Simulation summary

formula, case, theory, remark, result
the aqueous reaction CH3C(O)OOH + GeH2(OH)(SnH3) → CH3COOH + GeH2(OH)(OSnH3), "undissociated molecules at 1 mol/L in pure water, no explicit solvent", ωB97M-V/C-PCM//B3LYP-D4, checked against only a few measurements, free-energy change ΔG from reactants to products at 25 °C -354.5 kJ/mol
reaction producing Si(OH)₄ plus YCl(OH)₂(H₂O) from Y(OH)₂(OSi(OH)₃)(H₂O) and HCl in aqueous medium, "undissociated solutes at 1 mol L⁻¹ in pure water, no explicit solvent molecules", PBE0-D3(BJ)/SMD//B3LYP-D4, checked against only a few measurements, free-energy change ΔG from reactants to products at 25 °C -61.1 kJ/mol
transformation of Sn(OH)₃(OSnF(OH)₂) into SnF₂(OH)₂ and Sn(OH)₄ by reaction with HF under aqueous conditions, "undissociated solutes at 1 mol L⁻¹ in pure water, no explicit solvent molecules", r2SCAN-D4/SMD//B3LYP-D4, checked against only a few measurements; the continuum hydrates HF too weakly, free-energy change ΔG from reactants to products at 25 °C -27.3 kJ/mol
reaction H₂O + GeH(OH)₂(SiH₃) → H₂ + Ge(OH)₃(SiH₃) in aqueous solution, "undissociated solutes at 1 mol L⁻¹ in pure water, no explicit solvent molecules", LC-ωPBE-D3(BJ)/SMD//B3LYP-D4, checked against only a few measurements, free-energy change ΔG from reactants to products at 25 °C -20.0 kJ/mol
reaction HCl + GeCl(OH)₂(OGeH₃) → GeH₃(OH) + GeCl₂(OH)₂ in aqueous solution, "undissociated solutes at 1 mol L⁻¹ in pure water, no explicit solvent molecules", ωB97M-V/SMD//B3LYP-D4, checked against only a few measurements, free-energy change ΔG from reactants to products at 25 °C -25.4 kJ/mol; ΔrE (electronic) -23.3 kJ/mol
transformation of Hf(OH)₃(OHf(OH)₃) into HfBr(OH)₃ and Hf(OH)₄ by reaction with HBr under aqueous conditions, "undissociated solutes at 1 mol L⁻¹ in pure water, no explicit solvent molecules", DLPNO-CCSD(T)/CBS//B3LYP-D4 plus ωB97M-V/SMD solvation, checked against only a few measurements, free-energy change ΔG from reactants to products at 25 °C -28.4 kJ/mol
reaction H₃PO₄ + Si₂H₆ → P(O)(OH)₂(OSiH₃) + SiH₄ in aqueous solution, "undissociated solutes at 1 mol L⁻¹ in pure water, no explicit solvent molecules", r2SCAN-D4/SMD//B3LYP-D4, checked against only a few measurements, free-energy change ΔG from reactants to products at 25 °C -70.9 kJ/mol
the aqueous reaction NH2OH + Si2H6 → SiH3(ONH2) + SiH4, "undissociated molecules at 1 mol/L in pure water, no explicit solvent", LC-ωPBE-D3(BJ)/SMD//B3LYP-D4, checked against only a few measurements, free-energy change ΔG from reactants to products at 25 °C -59.0 kJ/mol